First-principles data

HfIrSn₄ (space group P4/nbm, #125); r2SCAN meta-GGA; width of the hyperbolic range of photon energy: 0.00 eV; chroma C*: 2; lightness L*: 76; redness a*: -1; yellowness b*: 1; least plasma energy over polarisations: 2.97 eV
stumpflite (PtSb); r2SCAN meta-GGA; width of the hyperbolic range of photon energy: 0.00 eV; chroma C*: 6; lightness L*: 86; redness a*: -1; yellowness b*: 6; least plasma energy over polarisations: 6.48 eV
Ni₂GaAl₂Ge (space group P-4m2, #115); r2SCAN meta-GGA; width of the hyperbolic range of photon energy: 0.00 eV; chroma C*: 12; lightness L*: 67; redness a*: 10; yellowness b*: -6; least plasma energy over polarisations: 6.53 eV
ZnC2 (space group P-6m2); r²SCAN+rVV10; width of the hyperbolic range of photon energy: 1.17 eV; chroma C*: 19; lightness L*: 61; redness a*: 3; yellowness b*: -18; least plasma energy over polarisations: 0.05 eV
Pd₅AlI₂ (space group I4/mmm, #139); r2SCAN meta-GGA; width of the hyperbolic range of photon energy: 0.00 eV; chroma C*: 8; lightness L*: 79; redness a*: -1; yellowness b*: 8; least plasma energy over polarisations: 1.40 eV
CaMgCd (space group Amm2, #38); r2SCAN meta-GGA; width of the hyperbolic range of photon energy: 0.00 eV; chroma C*: 6; lightness L*: 89; redness a*: 1; yellowness b*: 6; least plasma energy over polarisations: 3.80 eV
BaAl₃Ge (space group I4mm, #107); r2SCAN meta-GGA; width of the hyperbolic range of photon energy: 0.00 eV; chroma C*: 1; lightness L*: 81; redness a*: 0.00; yellowness b*: -1; least plasma energy over polarisations: 3.40 eV
r-TiAl₂; r2SCAN meta-GGA; width of the hyperbolic range of photon energy: 0.00 eV; chroma C*: 5; lightness L*: 78; redness a*: -1; yellowness b*: 5; least plasma energy over polarisations: 2.70 eV
Li₂AgSn₂ (space group I4₁/amd, #141); r2SCAN meta-GGA; width of the hyperbolic range of photon energy: 0.00 eV; chroma C*: 14; lightness L*: 65; redness a*: 8; yellowness b*: -11; least plasma energy over polarisations: 3.85 eV
PtCd₃ (space group P4/mmm, #123); r2SCAN meta-GGA; width of the hyperbolic range of photon energy: 0.00 eV; chroma C*: 10; lightness L*: 88; redness a*: -1; yellowness b*: 10; least plasma energy over polarisations: 8.07 eV
PdHg₂ (space group P4/mmm, #123); r2SCAN meta-GGA; width of the hyperbolic range of photon energy: 0.00 eV; chroma C*: 7; lightness L*: 81; redness a*: -1; yellowness b*: 7; least plasma energy over polarisations: 5.52 eV
o-MAX ScMo₂AlC₂; r2SCAN meta-GGA; width of the hyperbolic range of photon energy: 0.00 eV; chroma C*: 3; lightness L*: 71; redness a*: 1; yellowness b*: 2; least plasma energy over polarisations: 2.44 eV